Simulation summary

An O atom (bonded to 1 In, 2 Ga and 1 Zn at 1.87 to 2.23 Å) in amorphous InGaZnO4 (cooled at 270 K/ps) (defect-free, quenched sample 5) was studied in HSE06 on r2SCAN geometries (remark: such values missed their lab check; a learned potential made the glass), where its oxygen-17 quadrupolar coupling C_Q equals 2.87 MHz.